[r²SCAN+D3(BJ)] monoclinic KBiZr2O6 (space group C2/m, No. 12): calculated VBM–CBM gap = 3.35 eV